Computed values

With HSE06, we obtain for ordered Zn$_{0.5}$Cd$_{0.5}$O [P4/mmm, #123] (under uniaxial strain of +1.2% in the [001] direction) (remark: doubtful) a calculated smallest valence-to-conduction band gap at the same k-point of 2.660 eV.
Calculations on CdSiF$_6$ [Fm$\bar{3}$m, #225] (under 16 GPa) with r²SCAN yield a static ε$_r$ of 3.9.
With r²SCAN, we obtain for Sn$_2$K$_2$TeSe$_5$ [P1, #1] a cell volume per atom of 34.4 Å³ per atom.
With MACE-MPA-0 (machine-learned potential), we obtain for Hf2Co [I4/mcm] an elastic tensor component C$_{44}$ of 31.25 GPa and a Poisson's ratio (Voigt–Reuss–Hill average) of 0.376.
Calculations on cupric selenite (CuSeO$_3$) [P$\bar{1}$, #2] (under 4 GPa) with HSE06+D3(BJ) (remark: not the ground state) yield a calculated bandgap of 3.05 eV. In the lab, CuSeO3 (phase not stated) at ambient pressure shows a band gap of 3.9 eV.
With r²SCAN, we obtain for Zn$_3$MgS$_2$Se$_2$ [R3m, #160] (remark: without LO-TO splitting) a top zone-centre optical mode of 356 1/cm.
Calculations on PdNbGe [I4mm, #107] with PBEsol (remark: without LO-TO splitting) yield a top zone-centre optical mode of 231 1/cm.
Calculations on CdNi$_6$Ta [P4/mmm, #123] with HSE06 (remark: without LO-TO splitting) yield a top zone-centre optical mode of 258 1/cm.
With r²SCAN, we obtain for Co$_2$Ce$_2$Si$_5$Ge [Amm2, #38] an average Si nearest-neighbor distance of 2.238 Å.
With r²SCAN, we obtain for Rb$_2$AsF$_5$ [I4mm, #107] (remark: doubtful) a harmonic average of the effective mass of holes over crystal directions of 7.529 m_e.
Calculations on Cd$_3$YLa$_2$ [P$\bar{3}$m1, #164] with LDA (remark: doubtful: it includes the strain energy of another functional's geometry) yield a mixing enthalpy with respect to Pm$\bar{3}$m LaCd and Pm$\bar{3}$m YCd of 24.98 meV/atom.
Calculations on NiLaBaO$_4$ [I4mm, #107] with MACE-MPA-0 (machine-learned potential) yield a bulk modulus of 99 GPa.